Calculated properties

Task: estimate the LAK result for AgNa2SbBr6 (No. 225).
Answer: calculated minimum vertical band gap 2.388 eV